* MgInCrO4 [P4122]: r2SCAN+U highest spin moment in any atom-centred sphere 2.46 μB, relative energy of the lowest-lying non-altermagnetic spin structure (lowest altermagnet taken as zero) -1.4 meV per magnetic atom
* C12H11AgF3N3O3S2 [P-1]: r2SCAN+rVV10 number of 2p electrons per nitrogen atom in filled states 3.6, VBM-referenced center of mass of the occupied N 2p partial DOS -4.69 eV, number of 1s electrons per hydrogen atom in filled states 0.7, VBM-referenced center of mass of the occupied H 1s partial DOS -5.87 eV, number of 3p electrons per sulfur atom in filled states 2.6, VBM-referenced center of mass of the occupied S 3p partial DOS -3.98 eV
* KCoMnCl6 [P1]: HSE06 hybrid DFT calculated Eg 1.8 eV
* K2PbPuTe4 [P2/m]: r2SCAN+rVV10 Pb-site Vzz 3.80 ×10²¹ V/m², asymmetry parameter of the electric field gradient at Pb 0.29
* LaCoB3O7 [Cmme]: r2SCAN+U C44 106 GPa, C55 87.0 GPa, C66 118 GPa
* CeHg3Se2F6 [C2/m]: r2SCAN+rVV10 number of 4p electrons per selenium atom in filled states 4.5, VBM-referenced center of mass of the occupied Se 4p partial DOS -1.98 eV, number of 2p electrons per fluorine atom in filled states 5.5, VBM-referenced center of mass of the occupied F 2p partial DOS -2.90 eV
* ScRhIrZn [F-43m]: r2SCAN meta-GGA electronic density of states N(EF) with SO coupling 0.46 per eV per atom, atomization energy per atom with SOC 5.01 eV/atom
* Ca2In2S5 [P-3m1]: r2SCAN+rVV10 Pugh ratio (K/G) 2.45, vl 4.35 km s⁻¹, vt 2.24 km s⁻¹, average sound speed v_avg 2.51 km s⁻¹, Debye temperature θD 255 K, κL,min 0.58 W m⁻¹ K⁻¹
* Na2MnHfS4 [P2/m]: r2SCAN meta-GGA electron effective mass along b 0.27 m₀, effective electron mass m*e (∥ [101]) 0.93 m₀, effective mass of electrons at an angle of 3° to [10−1] 24 m₀
* NdYbSe3 [Cmcm]: r2SCAN+rVV10 C44 22.2 GPa, C55 27.9 GPa, C66 30.1 GPa
* K3Pm2DySe6 [C2/m]: r2SCAN+rVV10 nearest-neighbour Dy–Se distance 2.88 angstrom, nearest-neighbour Pm–Se distance 2.94 angstrom, nearest-neighbour K–Se distance 3.27 angstrom
* Sr2NiPd4Sb3 [P-4m2]: r2SCAN meta-GGA density of states at the Fermi energy 0.51 per eV per atom